DFT results

Calculations on a 2D form of AsP3 [Cm, #8] (2 layers) with rVV10 yield a computed minimum vertical band gap of 1.006 eV.
Calculations on the (110) surface of WVO4 [I41md] (4.7 Å film) with HSE06 yield a computed Eg of 1.4 eV.
Calculations on neutral Co on the Ir site in Ti4Ir2Co [R-3m, #166] (28-atom cell) with HSE06 (remark: doubtful) yield a total spin moment per cell of 3.495 μB.
Calculations on the Ti6CO2(001) surface [Pnnm, #58] (4.4 Å film) with r2SCAN yield a γ_surf of 2.1 J/m².
With r2SCAN, we obtain for a Mn-on-B substitution in chalcopyrite CuBSe2 [I-42d, #122] (1 in 10) a lattice parameter along the a axis of 5.308 Å, a unit-cell parameter c of 9.884 Å, an average distance from the impurity site to the 4 nearest atoms of 2.413 Å and a per-atom volume change ΔV/V0 of 3.021 %.
Calculations on a Cl-on-O substitution (site 3 of 3) in CaNb3O6 [Immm, #71] (1 in 24) with r2SCAN yield a N(E) within ~0.4 eV of EF of 0.312 states/eV per atom.
With PBEsol, we obtain for the Sc2ZrO(11-20) surface [P63/mmc, #194] (7.9 Å film) a computed Eg of 0.0 eV.
Calculations on NbSn2Te2S2Se2 [Cm, #8] with rev-vdW-DF2 (remark: doubtful: it includes the strain energy of another functional's geometry) yield a ΔHf of -0.4 eV atom⁻¹.
Calculations on a 2D form of GeSe [R-3m, #166] (4 layers) with TPSS yield a hole conductivity effective mass (directional harmonic mean) of 0.401 m0.
With SCAN+rVV10, we obtain for a neutral Ta vacancy (next to 3 Se and 3 Te) in TaWSe2Te2 [P3m1, #156] (36-atom cell) a N(E) within ~0.4 eV of EF of 0.341 states/eV per atom.
With PBEsol, we obtain for the HfPdNiAl(10-10) surface [P-3m1, #164] (10.8 Å film) a N(E) within ~0.2 eV of EF of 0.635 states/eV per atom.
With PBEsol, we obtain for the Fe5Si(10-10) surface [P-3m1, #164] (13.6 Å film) an average nearest-neighbor distance of 2.357 Å, a z_max − z_min of the slab's atomic positions of 12.33 Å and a shortest interatomic distance d_min of 2.281 Å.
Calculations on Bi substituting for In in MnCo2InN [P2/m] (1 in 6) with HSE06 (remark: not the ground state) yield a largest on-site spin moment of 3.486 μB.
With r2SCAN, we obtain for Sc3Ir2Co [P-3m1, #164] an atomic volume of 16 A^3/atom.
Calculations on Fe2Al [I4/mmm, #139] with PBEsol (remark: doubtful: it relaxed to a cell whose proportions differ from the given one's by over 8%) yield a lowest optical-branch frequency at the BZ center (negative for an imaginary mode) of 241.8 1/cm.
Calculations on a S-on-F substitution in SrPdF6 [R-3, #148] (1 in 24) with PBEsol yield a unit-cell parameter c of 15.06 Å, a mean distance between the dopant and the closest atom of 2.202 Å and a per-atom volume change ΔV/V0 of -0.546 %.
Experimentally, HfO2 (phase not stated) has an electron affinity of 2.7 eV. Calculations on the HfO2(101) surface [P42/nmc, #137] (14.6 Å film) with HSE06 yield a CBM depth below vacuum of 1.8 eV.
Calculations on VCd3Ga3 [R-3m, #166] with HSE06 yield a bulk modulus of 83 GPa.
Calculations on Ga4Al6P2Sb3As5 [C2, #5] with r2SCAN yield a hole conductivity effective mass (directional harmonic mean) of 0.212 m0 and an energy of mixing ΔE_mix (reference states: Ga2Al3PAs4 and Ga2Al3PSb4, both in space group Imm2) of 19.03 meV atom⁻¹.
Calculations on Lu5Sn3O [Fmmm, #69] with HSE06 yield a N(E) within ~0.4 eV of EF of 0.467 states/eV per atom.
With r2SCAN, we obtain for an Al-on-B substitution (site 3 of 4) in FeCo2NiB4 [Pm, #6] (1 in 16) a N(E) within ~0.4 eV of EF of 0.342 states/eV per atom.
Calculations on neutral Ag on the Cl site in Cs2AgPbCl6 [I4/m, #87] (40-atom cell) with HSE06 yield a N(E) within ~0.4 eV of EF of 0.127 states/eV per atom.
Calculations on the (001) surface of LaRhAl2 [Cmcm] (10.9 Å film) with r2SCAN yield a workfunction of 3.9 eV.
With PBEsol, we obtain for the Au2AgZn4(10-11) surface [R-3m, #166] (3.7 Å film) a γ_surf of 1.0 J/m².
With PET-OMat-S (machine-learned potential), we obtain for Cd substituting for Sn in CrRu2Sn [R-3m] (1 in 8) an energy of substitution of 1.8 eV.
Calculations on BiBr3 [R-3] with r2SCAN+D3(BJ) yield a Voigt–Reuss–Hill shear modulus of 5.70 GPa, a VRH Young's modulus of 14.56 GPa, an elastic constant C11 of 22.58 GPa, an elastic constant C12 of 9.84 GPa, an elastic constant C13 of 4.77 GPa and an elastic constant C33 of 16.75 GPa.
Calculations on the LaCoNiP2(100) surface [I-4m2, #119] (7.6 Å film) with HSE12 (remark: doubtful: it includes the strain energy of another functional's geometry) yield a γ_surf of 1.4 J/m².
With r2SCAN, we obtain for a neutral Bi vacancy (site 2 of 5) in Bi10Te3 [R-3m, #166] (52-atom cell, Bi-rich) (remark: doubtful: it includes the strain energy of another functional's geometry) a defect formation enthalpy ΔHf of 1.5 eV.
With HSE06, we obtain for the Sc3Zn7Ga2(100) surface [C2/m, #12] (4.2 Å film) (remark: doubtful) a workfunction of 3.9 eV.
Calculations on the (11-20) surface of Rh2Co4Pt [R3m] (5.2 Å film) with PBEsol yield a workfunction of 4.7 eV.
With PET-OMAD-S (machine-learned potential), we obtain for YTi2S4I [P4/mmm, #123] a lowest optical-branch frequency at the BZ center (negative for an imaginary mode) of 38.32 1/cm.
Calculations on the (100) surface of TiNi2Al5 [I4/mmm] (3.9 Å film) with r2SCAN+rVV10 yield a N(E) within ~0.2 eV of EF of 0.803 states/eV per atom.